First-principles data

We ran DFT-r2SCAN on Sr2AlPaO6 (space group P2_1/c) and found that its ΔEf is -3.48 eV per atom.